Calculated properties

amorphous-phase InGaZnO$_{4}$, O atom (bonded to 1 In, 1 Ga and 1 Zn; 3.53 Å from the defect) at interstitial H (charge -1; as H on metal; nearest metals Zn at 1.6 Å, Zn at 1.8 Å, In at 2.7 Å, In at 2.7 Å and Zn at 3.2 Å) / r2SCAN meta-GGA (remark: not checked against measurements; a learned potential made the glass; usually not the lowest form at this charge; includes a lasting rearrangement of the glass; without the cell's charged background, about 0.2 eV higher per unit of positive charge; with the core hole its sign may differ) / initial-state contribution to the O 1s binding energy shift from the average over O atoms in the defect-free film -0.20 eV / change in the atom's initial-state O 1s binding energy on introducing the defect -0.26 eV